Relaxed structures from a DFT study of an N vacancy near the interface of HfO2 on GaN(0001)

They can include metastable forms and reference structures, such as a clean host or a free molecule. Learned potentials proposed many of the starting structures, and made any amorphous part.

A periodic cell (Ga75H4Hf36N74O73, charge -4, net moment 1 μB), relaxed in r2SCAN:
262
Lattice="11.4785 0 0 -0.4415 11.47 0 0.3635 -0.1144 23.3649" pbc="T T T"
N 6.711 0.405 0.08
N 0.561 1.647 0.147
N 8.957 2.599 0.066
N 5.805 3.352 0.06
N 2.613 3.875 0.134
N 10.976 4.731 0.097
N 4.94 6.368 0.118
N 10.301 7.92 0.156
N 7.008 8.636 0.218
N 4.153 9.311 0.204
N 8.046 5.646 0.278
N 9.32 10.928 0.304
N 3.698 0.937 0.408
Ga 4.388 4.556 0.702
Ga 8.478 0.84 0.779
Ga 10.73 2.932 0.823
Ga 7.565 3.793 0.775
Ga 1.294 5.196 0.762
Ga 8.833 9.082 0.787
Ga 2.75 10.551 0.763
Ga 5.401 1.612 0.893
Ga 2.255 2.141 0.918
Ga 9.883 6.143 0.856
Ga 3.464 7.553 0.866
Ga 5.818 10.059 0.86
Ga -0.327 11.404 0.931
Ga 6.644 6.856 0.962
Ga 0.658 8.51 1.015
N 8.421 0.758 2.749
N 4.446 4.55 2.709
N 1.359 5.165 2.711
N 11.458 0.08 2.828
N 5.349 1.523 2.826
N 2.263 2.207 2.849
N 10.633 3.038 2.787
N 7.559 3.817 2.752
N 9.769 6.138 2.795
N 3.492 7.563 2.804
N 8.875 9.12 2.756
N 5.774 9.948 2.812
N 2.634 10.614 2.757
N 6.636 6.846 2.865
Ga 1.527 7.081 3.259
Ga 0.722 10.02 3.29
Ga 6.677 0.247 3.428
Ga 3.562 0.903 3.41
Ga 8.878 2.53 3.401
Ga 5.785 3.322 3.396
Ga 2.703 4.01 3.391
Ga 11.069 4.831 3.399
Ga 8.026 5.606 3.426
Ga 4.834 6.327 3.416
Ga 7.127 8.653 3.417
Ga 3.963 9.363 3.377
Ga 9.296 10.906 3.388
Ga 0.474 1.791 3.46
Ga 10.488 7.965 3.46
N 6.678 0.228 5.379
N 3.579 0.973 5.373
N 0.475 1.763 5.412
N 8.872 2.52 5.377
N 5.782 3.301 5.362
N 2.691 4.046 5.363
N 11.07 4.812 5.38
N 7.992 5.58 5.391
N 4.895 6.336 5.376
N 1.798 7.091 5.38
N 7.105 8.641 5.385
N 4.016 9.387 5.353
N 0.917 10.157 5.375
N 9.3 10.923 5.365
N 10.175 7.872 5.454
Ga 8.444 0.727 6.007
Ga 5.345 1.501 5.966
Ga 2.255 2.262 5.988
Ga 10.638 3.042 6.027
Ga 7.55 3.799 6
Ga 4.444 4.564 5.999
Ga 1.362 5.331 5.999
Ga 9.761 6.098 6.025
Ga 6.657 6.859 6.005
Ga 3.544 7.606 5.976
Ga 0.482 8.37 6.007
Ga 8.871 9.145 6.031
Ga 5.77 9.905 5.986
Ga 2.671 10.649 5.97
Ga 11.079 11.421 5.982
N 5.359 1.494 7.917
N 2.255 2.275 7.948
N 5.779 9.91 7.947
N 2.69 10.664 7.942
N 11.51 -0.026 7.957
N 8.444 0.717 7.97
N 10.642 3.035 8.004
N 7.553 3.792 7.964
N 4.449 4.565 7.952
N 1.351 5.318 7.982
N 9.751 6.086 7.999
N 6.656 6.864 7.981
N 3.572 7.619 7.958
N 0.465 8.371 7.996
N 8.869 9.155 8.008
Ga 3.588 0.987 8.525
Ga 6.668 0.213 8.577
Ga 0.503 1.739 8.593
Ga 8.869 2.498 8.583
Ga 5.767 3.278 8.55
Ga 2.685 4.061 8.605
Ga 7.986 5.588 8.604
Ga 4.88 6.347 8.603
Ga 1.805 7.108 8.599
Ga 7.102 8.66 8.63
Ga 4.019 9.401 8.584
Ga 0.912 10.164 8.57
Ga 11.072 4.834 8.656
Ga 10.179 7.868 8.659
Ga 9.333 10.924 8.65
N 3.61 0.999 10.45
N 6.678 0.211 10.528
N 5.763 3.272 10.481
N 4.022 9.427 10.546
N 0.904 10.175 10.514
N 0.532 1.744 10.569
N 8.862 2.47 10.556
N 2.695 4.074 10.556
N 11.046 4.828 10.646
N 7.96 5.583 10.559
N 4.863 6.351 10.574
N 1.814 7.132 10.563
N 10.161 7.861 10.641
N 7.095 8.684 10.586
N 9.354 10.931 10.625
Ga 5.359 1.496 11.142
Ga 2.336 2.27 11.112
Ga 10.647 3.013 11.076
Ga 7.516 3.774 11.052
Ga 6.647 6.896 11.129
Ga 2.675 10.707 11.076
Ga 8.417 0.67 11.178
Ga 4.469 4.546 11.21
Ga 3.557 7.663 11.18
Ga 0.463 8.403 11.161
Ga 11.565 -0.038 11.28
Ga 1.379 5.353 11.323
Ga 5.755 9.952 11.262
Ga 9.696 6.097 11.368
Ga 8.859 9.151 11.351
O 5.34 1.3 12.942
O 10.61 2.791 12.939
O 7.565 3.653 12.914
H 8.822 9.238 12.904
O 2.518 10.952 12.873
O 2.505 2.236 12.986
O 4.949 4.287 13.011
O 6.419 6.944 12.973
O 0.657 8.623 13.022
O 0.329 0.066 13.149
O 8.302 0.621 13.11
O 2.417 5.212 13.068
O 9.118 6.161 13.148
O 3.401 7.884 13.069
O 5.662 9.964 13.124
Hf 1.557 6.933 13.83
Hf 8.843 2.459 13.935
Hf 0.744 1.936 13.985
Hf 3.898 0.812 14.133
Hf 6.629 5.168 14.061
Hf 5.133 8.087 14.164
Hf 1.244 10.133 14.357
Hf 3.631 4.442 14.553
O 11.458 5.9 14.696
O 4.838 6.141 14.68
Hf 6.908 11.079 14.651
O 6.831 8.999 14.966
O 8.872 4.117 15.082
Hf 9.483 6.167 15.078
O 1.873 0.785 15.176
O 1.562 3.395 15.2
O 3.106 10.441 15.174
O 10.451 1.855 15.371
O 5.591 0.395 15.502
O 4.017 2.48 15.491
O 2.448 5.92 15.494
O 1.455 8.234 15.478
O 7.767 1.707 15.555
O 7.483 6.355 15.647
O 5.954 4.114 15.671
O 11.321 10.137 15.805
O 8.563 10.693 15.854
O 4.329 8.424 16.121
O 9.699 7.927 16.238
Hf 0.735 4.9 16.351
Hf 10.711 0.175 16.659
Hf 5.962 2.24 16.676
Hf 7.815 8.801 16.661
Hf 4.247 10.447 16.843
Hf 9.342 3.125 16.945
O 10.018 5.199 16.89
Hf 2.483 2.168 17.034
Hf 2.987 7.222 16.971
O 6.284 10.187 17.114
Hf -0.016 8.593 17.213
O 4.589 5.796 17.263
O 2.41 4.279 17.408
Hf 6.605 5.483 17.433
O 11.434 3.459 17.505
O 0.837 1.102 17.565
O 7.471 3.498 17.557
O 0.675 6.568 17.558
O 3.569 0.517 17.655
O 6.846 7.515 17.937
O 1.996 8.938 17.871
O 9.772 1.421 18.032
O 4.454 2.878 18.102
O 10.611 10.225 18.188
O 6.066 0.888 18.287
O 8.184 9.57 18.672
O 8.432 5.843 18.827
O 4.439 9.796 18.803
Hf 3.739 4.768 18.85
Hf 10.417 5.72 18.872
O 3.171 6.837 18.994
O 10.361 7.732 19.095
Hf 11.567 2.259 19.183
Hf 6.365 10.571 19.18
O 2.227 2.448 19.268
O 5.828 4.935 19.262
Hf 4.279 1.221 19.583
O 10.117 3.755 19.573
Hf 7.927 7.626 19.731
Hf 2.835 9.003 19.707
Hf 9.636 10.491 19.944
O 2.361 10.845 20.242
O 1.738 4.968 20.275
O 8.317 0.173 20.415
O 11.247 0.658 20.371
O 6.44 8.938 20.474
O 5.595 2.534 20.639
O 5.684 0.087 20.718
O 1.315 7.859 20.724
O 4.02 4.687 21.043
O 9.057 8.766 21.046
O 10.244 5.92 21.051
O 3.993 7.978 21.109
O 11.224 9.905 21.118
O 0.292 2.975 21.233
O 7.975 3.443 21.249
Hf 6.182 4.451 21.161
O 6.943 6.477 21.188
Hf 2.667 6.466 21.294
O 3.044 1.534 21.391
Hf 10.878 7.914 21.419
Hf 7.068 1.354 21.501
Hf 2.259 3.352 21.497
Hf 1.461 0.031 21.58
Hf 10.032 3.938 21.653
Hf 5.769 8.024 22.112
H 8.285 5.774 22.655
H 9.742 10.799 22.654
H 4.014 0.916 22.756
N 2.341 6.635 23.276
N 1.388 10.316 23.259

A periodic cell (Ga75H4Hf36N74O73, charge -4, net moment 1 μB), relaxed in r2SCAN:
262
Lattice="11.4785 0 0 -0.4415 11.47 0 0.3635 -0.1144 23.3649" pbc="T T T"
N 6.746 0.423 0.083
N 8.985 2.611 0.07
N 5.814 3.38 0.071
N 11.007 4.739 0.101
N 4.909 6.399 0.148
N 1.823 7.082 0.098
N 10.247 7.888 0.057
N 0.587 1.643 0.166
N 2.618 3.959 0.218
N 7.026 8.636 0.224
N 4.201 9.354 0.215
N 8.032 5.643 0.264
N 9.362 10.917 0.311
N 3.723 1.014 0.37
Ga 4.402 4.575 0.732
Ga 2.83 10.629 0.702
Ga 8.522 0.843 0.766
Ga 10.763 2.94 0.813
Ga 7.577 3.79 0.772
Ga 1.311 5.324 0.75
Ga 9.871 6.126 0.814
Ga 0.601 8.601 0.783
Ga 8.854 9.064 0.765
Ga 5.434 1.638 0.89
Ga 2.277 2.2 0.923
Ga 3.508 7.618 0.902
Ga 5.871 10.076 0.858
Ga -0.275 11.384 0.923
Ga 6.646 6.866 0.963
N 8.508 0.725 2.744
N 4.46 4.566 2.738
N 2.808 10.699 2.7
N 5.413 1.534 2.822
N 10.704 2.966 2.789
N 7.58 3.78 2.752
N 1.355 5.35 2.75
N 9.744 6.015 2.761
N 3.515 7.608 2.833
N 8.966 9.059 2.755
N 5.867 9.947 2.814
N -0.311 11.348 2.837
N 2.283 2.251 2.859
N 6.659 6.839 2.869
Ga 1.054 9.885 3.187
Ga 6.742 0.251 3.425
Ga 3.626 0.968 3.406
Ga 8.923 2.509 3.397
Ga 5.804 3.328 3.407
Ga 2.682 4.085 3.385
Ga 11.104 4.783 3.396
Ga 8.012 5.558 3.43
Ga 4.849 6.343 3.428
Ga 10.419 7.764 3.414
Ga 7.187 8.636 3.423
Ga 4.055 9.398 3.378
Ga 9.376 10.854 3.387
Ga 0.532 1.682 3.451
Ga 1.571 7.237 3.482
N 0.944 10.117 5.336
N 6.709 0.225 5.376
N 3.604 0.97 5.369
N 0.499 1.729 5.401
N 8.896 2.506 5.372
N 5.798 3.296 5.37
N 2.7 4.046 5.363
N 11.088 4.791 5.38
N 8.005 5.563 5.393
N 4.911 6.337 5.387
N 10.185 7.847 5.433
N 7.131 8.629 5.386
N 4.048 9.389 5.354
N 9.331 10.899 5.358
N 1.824 7.074 5.471
Ga 8.477 0.711 6.003
Ga 5.37 1.492 5.971
Ga 2.275 2.255 5.98
Ga 10.663 3.015 6.02
Ga 7.569 3.781 6.006
Ga 4.457 4.56 6.002
Ga 1.372 5.303 6.032
Ga 9.774 6.074 6.034
Ga 6.677 6.848 6.014
Ga 3.581 7.614 6.006
Ga 0.484 8.363 6.023
Ga 8.894 9.125 6.036
Ga 5.801 9.903 5.989
Ga 2.689 10.639 5.959
Ga 11.116 11.386 5.97
N 5.375 1.485 7.918
N 2.269 2.268 7.942
N 5.796 9.903 7.948
N 2.7 10.656 7.932
N 11.086 11.429 7.948
N 8.463 0.705 7.965
N 10.658 3.021 7.997
N 7.566 3.781 7.967
N 4.459 4.559 7.955
N 1.36 5.305 8.002
N 9.764 6.074 8.002
N 6.669 6.855 7.987
N 3.588 7.616 7.975
N 0.469 8.363 8.003
N 8.884 9.143 8.009
Ga 3.6 0.978 8.522
Ga 6.686 0.207 8.579
Ga 0.517 1.726 8.587
Ga 8.884 2.486 8.582
Ga 5.777 3.27 8.555
Ga 2.699 4.049 8.616
Ga 7.998 5.578 8.61
Ga 4.894 6.338 8.616
Ga 1.815 7.101 8.606
Ga 7.116 8.652 8.636
Ga 4.034 9.401 8.589
Ga 0.927 10.155 8.574
Ga 11.081 4.819 8.667
Ga 10.188 7.855 8.671
Ga 9.351 10.913 8.65
N 3.618 0.992 10.446
N 6.688 0.207 10.528
N 5.767 3.267 10.485
N 4.031 9.423 10.547
N 0.913 10.168 10.514
N 0.537 1.736 10.563
N 8.868 2.463 10.551
N 2.703 4.067 10.564
N 7.968 5.578 10.561
N 4.87 6.344 10.583
N 1.821 7.126 10.567
N 10.168 7.854 10.646
N 7.103 8.678 10.59
N 9.362 10.924 10.624
N 11.053 4.82 10.652
Ga 5.366 1.49 11.145
Ga 2.341 2.26 11.11
Ga 10.652 3.004 11.076
Ga 7.523 3.768 11.051
Ga 6.655 6.89 11.137
Ga 2.683 10.701 11.08
Ga 8.426 0.664 11.181
Ga 4.473 4.539 11.225
Ga 3.563 7.659 11.185
Ga 0.47 8.397 11.165
Ga 11.572 -0.044 11.278
Ga 1.389 5.347 11.334
Ga 5.763 9.948 11.262
Ga 9.704 6.089 11.376
Ga 8.867 9.145 11.355
O 5.338 1.294 12.945
O 10.598 2.79 12.936
O 7.558 3.653 12.909
H 8.828 9.236 12.908
O 2.515 10.953 12.873
O 2.496 2.226 12.98
O 4.939 4.283 13.028
O 6.414 6.94 12.976
O 0.652 8.629 13.024
O 0.323 0.068 13.145
O 8.294 0.624 13.109
O 2.42 5.225 13.076
O 9.111 6.162 13.148
O 3.395 7.893 13.069
O 5.657 9.969 13.121
Hf 1.551 6.941 13.837
Hf 8.831 2.459 13.941
Hf 0.735 1.946 13.981
Hf 3.886 0.821 14.135
Hf 6.625 5.165 14.065
Hf 5.122 8.088 14.171
Hf 1.23 10.146 14.354
Hf 3.631 4.456 14.584
Hf 6.88 11.088 14.647
O 11.447 5.914 14.695
O 4.835 6.152 14.686
O 6.812 9.006 14.966
O 8.838 4.125 15.081
Hf 9.469 6.174 15.081
O 1.858 0.794 15.172
O 1.548 3.414 15.174
O 3.086 10.454 15.179
O 10.431 1.86 15.364
O 5.57 0.404 15.507
O 4.001 2.484 15.497
O 2.438 5.944 15.5
O 1.438 8.251 15.49
O 7.746 1.717 15.557
O 7.47 6.361 15.645
O 5.915 4.13 15.679
O 11.296 10.144 15.792
O 8.537 10.698 15.844
O 4.301 8.436 16.119
O 9.679 7.931 16.244
Hf 0.728 4.906 16.345
Hf 10.683 0.179 16.648
Hf 5.932 2.244 16.695
Hf 7.798 8.816 16.657
Hf 9.314 3.127 16.949
O 10.007 5.194 16.88
Hf 4.222 10.457 16.852
Hf 2.459 2.163 17.035
Hf 2.964 7.247 16.99
O 6.257 10.197 17.109
Hf -0.024 8.607 17.201
O 4.55 5.827 17.271
O 2.41 4.277 17.378
Hf 6.565 5.496 17.421
O 0.807 1.089 17.543
O 11.428 3.45 17.476
O 7.444 3.509 17.554
O 0.653 6.576 17.555
O 3.552 0.524 17.662
O 6.812 7.53 17.924
O 1.965 8.946 17.907
O 9.747 1.419 18.026
O 4.432 2.892 18.122
O 10.584 10.225 18.179
O 6.043 0.896 18.291
O 8.155 9.586 18.662
O 8.407 5.861 18.809
O 4.416 9.78 18.807
Hf 3.692 4.792 18.863
Hf 10.389 5.721 18.853
O 3.168 6.883 19.03
O 10.334 7.734 19.104
Hf 11.557 2.268 19.158
O 2.187 2.416 19.228
Hf 6.333 10.585 19.173
O 5.809 4.954 19.25
O 10.078 3.753 19.53
Hf 4.225 1.257 19.611
Hf 7.885 7.641 19.711
Hf 2.834 8.981 19.747
Hf 9.617 10.521 19.932
O 1.777 4.979 20.114
O 2.377 10.867 20.254
O 8.301 0.187 20.402
O 11.256 0.671 20.358
O 6.399 8.939 20.461
O 5.582 2.543 20.641
O 5.664 0.098 20.721
O 1.276 7.846 20.746
O 4.026 4.715 21.046
O 10.237 5.898 21.03
O 9.006 8.809 21.014
Hf 6.152 4.455 21.135
O 11.202 9.931 21.132
O 0.253 3 21.205
O 7.963 3.426 21.24
O 6.932 6.483 21.192
O 3.955 7.964 21.195
Hf 10.815 7.926 21.334
O 3.016 1.621 21.399
Hf 2.582 6.44 21.357
Hf 7.055 1.357 21.487
Hf 2.188 3.503 21.532
Hf 1.472 0.091 21.551
Hf 9.998 3.933 21.622
Hf 5.754 8.025 22.103
H 8.253 5.768 22.643
H 4.018 1.046 22.722
H 9.806 10.772 22.662
N 1.443 10.311 23.219

A periodic cell (Ga75H4Hf36N74O73, charge -3), relaxed in r2SCAN:
262
Lattice="11.4785 0 0 -0.4415 11.47 0 0.3635 -0.1144 23.3649" pbc="T T T"
N 6.715 0.407 0.083
N 0.567 1.645 0.146
N 8.961 2.6 0.065
N 5.808 3.354 0.063
N 2.615 3.881 0.138
N 10.98 4.73 0.096
N 4.939 6.369 0.119
N 10.3 7.92 0.151
N 7.011 8.638 0.216
N 4.155 9.312 0.208
N 8.049 5.647 0.278
N 9.324 10.929 0.308
N 3.699 0.939 0.408
Ga 4.391 4.557 0.708
Ga 8.482 0.841 0.782
Ga 10.735 2.931 0.824
Ga 7.57 3.794 0.777
Ga 1.296 5.203 0.767
Ga 8.836 9.083 0.789
Ga 2.754 10.552 0.769
Ga 5.403 1.612 0.896
Ga 2.259 2.144 0.921
Ga 9.886 6.144 0.857
Ga 3.469 7.554 0.872
Ga 5.823 10.061 0.863
Ga -0.324 11.403 0.935
Ga 6.648 6.857 0.961
Ga 0.664 8.506 0.994
N 4.453 4.55 2.715
N 1.365 5.168 2.716
N 11.467 0.077 2.831
N 8.428 0.758 2.752
N 5.356 1.521 2.828
N 10.64 3.039 2.788
N 7.567 3.817 2.755
N 9.778 6.141 2.797
N 3.495 7.563 2.809
N 8.882 9.119 2.759
N 5.779 9.947 2.814
N 2.638 10.611 2.761
N 2.269 2.207 2.852
N 6.642 6.847 2.866
Ga 1.53 7.085 3.263
Ga 0.727 10.015 3.296
Ga 6.684 0.246 3.428
Ga 3.569 0.901 3.408
Ga 8.887 2.529 3.401
Ga 5.794 3.32 3.394
Ga 2.709 4.011 3.391
Ga 11.075 4.832 3.4
Ga 8.034 5.608 3.424
Ga 4.84 6.329 3.417
Ga 7.134 8.653 3.416
Ga 3.97 9.363 3.38
Ga 9.302 10.905 3.389
Ga 0.479 1.79 3.46
Ga 10.501 7.969 3.463
N 6.688 0.224 5.381
N 3.591 0.969 5.372
N 0.479 1.762 5.415
N 8.885 2.518 5.381
N 5.796 3.296 5.361
N 2.7 4.044 5.369
N 11.08 4.811 5.388
N 8.002 5.581 5.392
N 4.903 6.339 5.38
N 1.808 7.091 5.394
N 7.113 8.64 5.386
N 4.024 9.384 5.361
N 0.926 10.158 5.389
N 9.308 10.923 5.37
N 10.183 7.872 5.466
Ga 8.451 0.726 6.008
Ga 5.355 1.496 5.962
Ga 2.263 2.252 5.975
Ga 10.647 3.041 6.031
Ga 7.564 3.798 5.992
Ga 4.462 4.563 5.986
Ga 1.371 5.331 5.996
Ga 9.77 6.097 6.025
Ga 6.667 6.86 6.002
Ga 3.551 7.605 5.981
Ga 0.492 8.371 6.007
Ga 8.877 9.145 6.03
Ga 5.778 9.902 5.988
Ga 2.683 10.648 5.971
Ga 11.085 11.422 5.983
N 5.371 1.486 7.916
N 2.265 2.258 7.935
N 4.476 4.561 7.943
N 2.703 10.662 7.948
N 11.516 -0.022 7.964
N 8.451 0.717 7.976
N 10.654 3.039 8.023
N 7.572 3.79 7.958
N 1.366 5.314 7.995
N 9.761 6.083 8.01
N 6.666 6.864 7.983
N 3.572 7.615 7.977
N 0.475 8.372 8.007
N 8.872 9.157 8.011
N 5.785 9.903 7.955
Ga 3.603 0.983 8.524
Ga 5.794 3.266 8.532
Ga 2.714 4.036 8.547
Ga 6.677 0.205 8.581
Ga 0.517 1.74 8.594
Ga 8.877 2.496 8.587
Ga 7.99 5.584 8.596
Ga 4.892 6.347 8.594
Ga 1.807 7.109 8.601
Ga 10.182 7.874 8.645
Ga 7.109 8.657 8.637
Ga 4.027 9.398 8.591
Ga 0.924 10.172 8.559
Ga 9.338 10.924 8.649
Ga 11.084 4.837 8.652
N 6.687 0.195 10.538
N 3.627 0.995 10.455
N 5.803 3.249 10.465
N 2.755 4.025 10.493
N 0.918 10.188 10.509
N 0.55 1.755 10.581
N 8.877 2.474 10.568
N 7.964 5.576 10.557
N 4.866 6.346 10.572
N 1.785 7.105 10.607
N 10.166 7.869 10.627
N 7.098 8.674 10.599
N 4.017 9.409 10.559
N 9.36 10.931 10.627
N 11.092 4.849 10.681
Ga 5.377 1.485 11.146
Ga 2.358 2.254 11.127
Ga 10.658 3.019 11.083
Ga 7.535 3.772 11.072
Ga 4.515 4.52 11.131
Ga 1.461 5.268 11.15
Ga 6.652 6.889 11.146
Ga 0.453 8.437 11.128
Ga 2.69 10.708 11.082
Ga 8.424 0.664 11.19
Ga 3.551 7.648 11.194
Ga 11.566 -0.031 11.266
Ga 9.685 6.111 11.327
Ga 5.755 9.936 11.278
Ga 8.861 9.152 11.357
O 5.338 1.296 12.948
O 10.582 2.793 12.936
O 7.514 3.665 12.944
H 8.832 9.24 12.909
O 2.493 11.016 12.868
O 2.504 2.365 13.018
O 4.814 4.232 12.955
O 2.08 5.258 12.959
O 6.413 6.909 12.99
O 0.616 8.615 13.011
O 0.321 0.07 13.137
O 8.286 0.609 13.12
O 9.228 6.212 13.11
O 3.381 7.869 13.082
O 5.627 9.928 13.14
Hf 8.815 2.459 13.943
Hf 1.531 7.032 13.9
Hf 0.689 1.929 13.988
Hf 6.462 5.115 14.095
Hf 3.907 0.834 14.159
Hf 5.138 8.05 14.175
Hf 3.369 4.348 14.366
Hf 1.232 10.184 14.355
O 4.714 6.05 14.615
O 11.44 5.977 14.697
Hf 6.895 11.074 14.676
O 6.827 8.99 14.974
O 8.96 4.094 15.093
Hf 9.435 6.166 15.053
O 1.865 0.798 15.156
O 1.489 3.426 15.168
O 3.094 10.451 15.163
O 10.462 1.819 15.354
O 2.421 5.901 15.447
O 5.57 0.416 15.52
O 3.967 2.54 15.453
O 1.491 8.269 15.479
O 7.767 1.701 15.563
O 7.437 6.32 15.596
O 6.029 4.093 15.756
O 11.328 10.134 15.811
O 8.562 10.699 15.857
O 4.323 8.399 16.106
O 9.687 7.928 16.235
Hf 0.699 4.929 16.354
Hf 10.716 0.172 16.674
Hf 5.978 2.239 16.716
Hf 7.827 8.822 16.669
Hf 4.226 10.424 16.842
O 10.019 5.235 16.9
Hf 9.356 3.129 16.959
Hf 3 7.171 16.979
Hf 2.491 2.19 17.054
O 6.268 10.207 17.099
Hf -0.019 8.591 17.237
O 4.61 5.81 17.275
O 2.393 4.314 17.401
O 11.43 3.464 17.498
Hf 6.624 5.465 17.451
O 0.71 6.59 17.541
O 3.586 0.533 17.643
O 0.848 1.111 17.559
O 7.508 3.474 17.61
O 6.867 7.512 17.916
O 2.021 8.934 17.858
O 9.785 1.416 18.036
O 4.446 2.881 18.094
O 10.616 10.224 18.199
O 6.092 0.914 18.326
O 8.178 9.586 18.67
O 8.425 5.841 18.849
O 4.439 9.809 18.804
Hf 3.741 4.763 18.854
Hf 10.404 5.721 18.888
O 3.169 6.827 19.001
O 10.386 7.735 19.075
Hf 11.569 2.263 19.188
Hf 6.363 10.584 19.183
O 2.23 2.472 19.259
O 5.826 4.92 19.268
Hf 4.281 1.214 19.603
O 10.116 3.752 19.571
Hf 7.906 7.631 19.738
Hf 2.834 9.003 19.707
Hf 9.632 10.499 19.953
O 2.361 10.847 20.241
O 1.719 4.976 20.295
O 8.318 0.174 20.426
O 11.261 0.656 20.364
O 6.432 8.94 20.47
O 5.681 0.083 20.73
O 5.58 2.533 20.655
O 1.316 7.867 20.723
O 4.011 4.692 21.042
O 9.057 8.758 21.03
O 10.237 5.923 21.053
O 3.99 7.98 21.107
O 11.213 9.91 21.135
O 0.286 2.969 21.233
Hf 6.178 4.451 21.174
O 6.93 6.48 21.187
O 7.97 3.443 21.252
Hf 2.663 6.469 21.3
O 3.035 1.539 21.386
Hf 10.878 7.915 21.422
Hf 7.067 1.358 21.51
Hf 2.252 3.359 21.508
Hf 1.462 0.029 21.588
Hf 10.03 3.935 21.659
Hf 5.762 8.029 22.118
H 8.292 5.776 22.655
H 9.749 10.799 22.658
H 4.018 0.916 22.756
N 2.332 6.654 23.287
N 1.39 10.304 23.266
